When the reaction Si-O + HCl → Si-Cl + H-O of one molecule with one Si-O bond in organosilicate glass (SiCOH) with CH2 as a quarter of its bridges (modelled as Si32C16O48H32) (at one 1.63 Å bond picked for a low product, with the attacked Si bonded to 3 O and 1 C, and the leaving O to 2 Si at an angle of 148° to the bond) is calculated with PBE0-D3(BJ) on r²SCAN+rVV10 geometries (remark: barely checked against measurements; the glass is a bond-switching model; probably about 0.2 eV too low, to judge by coupled cluster on molecules), the E_TS (vs. free gas + empty glass) is 1.45 eV and the barrier height from the molecule's lowest-energy configuration adjacent to the bond is 1.59 eV. When P on O's site in monoclinic HfO2 [P21/c] (charge +1, on the O site with 3 Hf at 2.04 to 2.14 Å, atom: O with 1 P at 1.78 Å and 3 Hf at 2.11 to 2.23 Å, 1.8 Å from the defect) is calculated with PBEsol ΔSCF on r²SCAN geometries (remark: such values missed their lab check), the O 1s core-level shift relative to the same site in the perfect crystal is 1.52 eV and the O 1s core-level binding energy shift relative to the average over O sites in the perfect crystal is 1.28 eV. When the (B_Si + Mn_i) complex in elemental silicon (Si) (charge +1, spin 5/2, about C3v symmetry, nucleus: Si with 1 B at 2.09 Å and 3 Si at 2.39 Å, 4.3 Å from the atom with the most spin) is calculated with r²SCAN on HSE06 geometries, the Voronoi atomic spin population ρ is 0.014 electrons. We ran DD-PBE0 on amorphous indium gallium oxide (3:1 In:Ga) with one O replaced by N (at an O site originally bonded to Ga at 1.85 Å, In at 2.17 Å, In at 2.31 Å, In at 2.32 Å, Fermi level at the conduction band minimum, against ½N2 and ½O2) (remark: a learned potential made the glass; not checked against measurements, and a related check on crystals missed; one site in one model; includes a lasting rearrangement of the glass) and found that its energy of formation for charge state +1 is 5.42 eV.